Al (Fm-3m), in shear on (111) along [-1-12], other stresses relaxed / r2SCAN meta-GGA (remark: past the first instability in r2SCAN) / distance between the Al-Al neighbours that the load stretches most (at 17.5% shear strain): 3.020 Å / distance between the Al-Al neighbours that the load stretches most (at 21% shear strain): 3.079 Å / distance between the Al-Al neighbours that the load stretches most (at 22.6% shear strain): 3.107 Å / distance between the Al-Al neighbours that the load stretches most (at 24.5% shear strain): 3.141 Å / distance between the Al-Al neighbours that the load stretches most (at 28% shear strain): 3.206 Å